First-principles data

Au2BiScO4 (P-3m1) | vdW-DF-cx | CBM effective mass: 0.51 m_0
CdSc4Te7 (P-3m1) | rev-vdW-DF2 (remark: doubtful: the gap is so narrow that the bands may be inverted) | CBM effective mass: 2.26 m_0